First-principles data

Formula & Space group & Method & Result \\
\hline
TiPuO5 & C2/m & r2SCAN shifted to the HSE06 gap & n (λ = 589 nm, E at 16° to a) 2.37; n at 589 nm along the indicatrix axis 56° from the crystallographic c axis 2.52; n (E ∥ b, λ = 589 nm) 3.07 \\
AlCo3Sc2 & P63/mmc & r2SCAN & Sc magnetic moment -0.27 μB; Co magnetic moment 1.63 μB \\
C18H26MgN8O10S2 & P-1 & HSE06 & computed minimum vertical gap between the valence and conduction bands 4.50 eV; computed band gap with SOC 4.44 eV \\
K2ZnSi4O10 & P212121 & r2SCAN shifted to the HSE06 gap & direct optical absorption onset E_onset at 1 μm⁻¹ 6.37 eV; computed energy difference ΔE (absorption onset minus band gap) 0.17 eV; direct optical absorption onset E_onset at 10 μm⁻¹ 8.02 eV; absorption coefficient at 589 nm from direct transitions 0.00 per μm; maximum theoretical PV efficiency for a 0.5-micrometer-thick absorber (direct absorption only) 0.0 % \\
Pt5Ni6W & Immm & r2SCAN & Fermi-level density of states 0.88 per eV per atom \\
AgGa4Sn & C2/m & r2SCAN & spectral extent of optical hyperbolicity 0.00 eV; avg. Im ε_inter for λ from 800 to 2500 nm 78 \\
Ag5Si2Te7 & Cc & r2SCAN+rVV10 & atomic volume 30 Å³/atom \\
Sn3ZnSr & I4mm & r2SCAN & Sr 4d partial density of states at the Fermi level per eV per Sr atom 0.22; Zn 3d partial density of states at the Fermi level per eV per Zn atom 0.012; Sn 5s partial density of states at the Fermi level per eV per Sn atom 0.058; Sn 5p partial density of states at the Fermi level per eV per Sn atom 0.38 \\